Simulation summary

Crystal  Symmetry  Method  Average volume per atom [Å³ per atom]
cubic InCoPtSc  F-43m  LDA  15.5